compound  space group  system  theory  surface formation energy [J m⁻²]
higher manganese silicide Mn$_4$Si$_7$ (112)  -  spin-restricted  DFT (PBEsol)  2.63
Sc$_2$InS$_4$ (201)  C2/m, No. 12  -  r2SCAN meta-GGA  0.46
KHS$_2$O$_7$ (11$\bar{1}$)  P2$_1$/c, No. 14  -  r2SCAN meta-GGA  0.12
ordered inverse spinel Zn$_2$TiO$_4$ (110)  -  -  r2SCAN+rVV10  1.28
CaTi$_2$O$_4$ (110)  Cmcm, No. 63  -  r2SCAN meta-GGA  1.37
ErCu3Se3  P-31m  (21-31) surface  r2SCAN meta-GGA  0.47
ThHg$_2$ (10$\bar{1}$2)  P6$_3$/mmc, No. 194  -  r2SCAN meta-GGA  1.03
Sc$_4$TlAl (10$\bar{1}$2)  P$\bar{6}$m2, No. 187  -  r2SCAN meta-GGA  1.34